Computed values

Q: What does r2SCAN+D4 give for a 2D sheet of Bi₂Sb₄Te₉ (C2/m) (2 layers)?
A: The VBM depth below vacuum is 4.85 eV.

Task: estimate the GGA-PBE result for indium-site zinc (next to 3 As and 1 Sb) in CuPt-ordered In₂AsSb (1 in 14) (remark: doubtful: it includes the strain energy of another functional's geometry).
Answer: substitution energy 0.51 eV

Q: What does LDA give for a Ge₂Si(100) slab (C2/m) (5.9 Å film, hydrogen-capped)?
A: The E_vac − E_CBM is 3.05 eV.

Q: What does PET-OMAD-S (machine-learned potential) give for a CdSiCS(112̄0) slab (P3m1) (10.0 Å film)?
A: The surface energy is 0.41 J/m2.

Task: estimate the r²SCAN result for a zirconium silicon sulfide(100) slab (P4/nmm) (8.9 Å film).
Answer: mean distance to the closest neighbouring atom 2.564 Å, vertical distance between the film's topmost and bottommost nuclei 7.266 Å and separation of the closest pair of atoms 2.463 Å

Q: What does GGA-PBE give for the neutral silicon vacancy (site 2 of 2) in GeSi₅N₈ (I4̄) (28-atom cell) (remark: doubtful)?
A: The maximum local spin moment is 0.480 μ_B.

Task: estimate the LDA result for a cubic zirconium oxide sulfide(001) slab (5.7 Å film) (remark: doubtful: it includes the strain energy of another functional's geometry).
Answer: surface energy 1.46 J/m2

Q: What does GGA-PBEsol give for VReSi4 (C2/m)?
A: The mean density of states in a window of roughly ±0.2 eV centred on EF is 0.149 states/eV per atom.

Task: estimate the revPBE+D3 result for the (110) surface of zinc-blende CdTe (F-43m) (6.9 Å film) (remark: doubtful: it includes the strain energy of another functional's geometry).
Answer: surface energy 0.44 J/m2

Task: estimate the PW91 result for the (001) surface of NiCu2 (I4/mmm) (15.8 Å film).
Answer: surface energy 1.84 J/m2

Q: What does GGA-PBE give for a 2D sheet of NbWTe₄ (remark: doubtful)?
A: The work function φ is 4.95 eV.

Task: estimate the GGA-PBEsol result for a beta-mercury(II) sulfide(110) slab (F4̄3m) (10.4 Å film).
Answer: VBM depth below vacuum 5.51 eV
Experimentally, HgS (phase not stated) has an ionisation energy of 5.9 eV (photoelectric threshold).

Q: What does GGA-PBEsol give for the (010) surface of SnGeSi (Cm) (8.3 Å film, hydrogen-capped)?
A: The slab thickness between the outermost non-H nuclei is 6.341 Å and the minimum interatomic distance excluding H atoms is 2.338 Å.

Task: estimate the PBE+rVV10L result for the (10-10) surface of AlCu (R-3m) (6.3 Å film) (remark: doubtful: it includes the strain energy of another functional's geometry).
Answer: surface energy 1.20 J/m2

Task: estimate the PET-OMAD-S (machine-learned potential) result for SnSi₃C₄ (P4̄3m).
Answer: ΔHf 0.08 eV/atom

Task: estimate the GGA-PBEsol result for TiTa₃O₈ (P2/m).
Answer: magnetic moment per atom 0.05 μ_B/atom

Task: estimate the SCAN result for a zinc blende carborundum(110) slab (4.6 Å film, hydrogen-capped).
Answer: VBM depth below vacuum 5.43 eV

Task: estimate the GGA-PBE result for silver-site lead (next to 2 Br and 4 Cl) in Ag₂ClBr (Imma) (1 in 16).
Answer: unit-cell parameter a 8.192 Å, b-axis lattice constant 11.58 Å, unit-cell parameter c 8.172 Å, mean distance between the dopant and its 6 nearest neighbours 2.961 Å and relative variation of the volume per atom 3.165 %

Q: What does GGA-PBEsol give for the neutral hafnium vacancy (6-fold site) in Hf₃Ge₂ (P4/mbm) (30-atom cell)?
A: The average nearest-neighbor outward relaxation at the defect site is -0.073 Å and the largest displacement magnitude among host-lattice atoms is 0.153 Å.

Task: estimate the PET-OMat-S (machine-learned potential) result for a W₂MoGeSi₅(010) slab (Cm) (4.6 Å film).
Answer: surface energy 1.89 J/m2

Task: estimate the MACE-MPA-0 (machine-learned potential) result for LiSc (P4/nmm).
Answer: average volume per atom 22.3 Å³/atom

Q: What does HSE give for a KScO₂(112̄0) slab (R3̄m) (8.0 Å film)?
A: The E_vac − E_CBM is 1.08 eV.

Task: estimate the GGA-PBEsol result for the neutral molybdenum vacancy in MoZn₇ (Fm3̄m) (32-atom cell).
Answer: average nearest-neighbor outward relaxation at the defect site -0.012 Å and largest displacement magnitude among host-lattice atoms 0.022 Å

Task: estimate the GGA-PBEsol result for a Pt₂Ga₃(0001) slab (P3̄m1) (20.9 Å film).
Answer: mean density of states in a window of roughly ±0.2 eV centred on EF 0.210 states/eV per atom